clean Ge(001)-2×1, strained by +1.5% in its plane, reaction PH3(g) → PH2* + H* (dissociative adsorption) at the two atoms of one dimer (bare Ge and bare Ge), 2.64 nm² cell
functional: r2SCAN+rVV10
transition-state interatomic distance of the P–Ge bond made in the reaction: 2.36 Å
transition-state interatomic distance of the H–Ge bond made in the reaction: 1.95 Å
TS bond length of the P–H bond that is cleaved: 1.64 Å
lower bound on the imaginary mode frequency at the first-order saddle point: 882 cm^-1